Calculations on chromium mononitride in Immm, no. 71 with DFT-r2SCAN yield a VB1–VB2 splitting in the spin channel of the VBM of 0.00 eV. Calculations on Rb6CrF12 in P-1 with DFT-r2SCAN yield a VB1–VB2 splitting in the spin channel of the VBM of 0.00 eV and a separation of the valence-band edges of the two spin channels of 0.15 eV. With r²SCAN+U, we obtain for CoF$_6$SnZn in P312, no. 149 a VB1–VB2 splitting in the spin channel of the VBM of 0.15 eV. With r²SCAN+U, we obtain for LiMnO$_8$P$_2$ in P$\bar{1}$, no. 2 a VB1–VB2 splitting in the spin channel of the VBM of 0.00 eV. Calculations on Ba$_3$CoMn$_2$O$_9$ in C2/m, no. 12 with r²SCAN+U yield a VB1–VB2 splitting in the spin channel of the VBM of 0.05 eV. Calculations on FeO$_5$Sr$_2$Tl in Cmc2$_1$, no. 36 with r²SCAN+U yield a VB1–VB2 splitting in the spin channel of the VBM of 0.01 eV. With r²SCAN+U, we obtain for FeAl(BO3)2 in R-3 a VB1–VB2 splitting in the spin channel of the VBM of 0.01 eV. Calculations on NpTe$_6$Tl$_3$Y$_2$ in C2/m, no. 12 with r²SCAN+rVV10 yield a VB1–VB2 splitting in the spin channel of the VBM of 0.20 eV.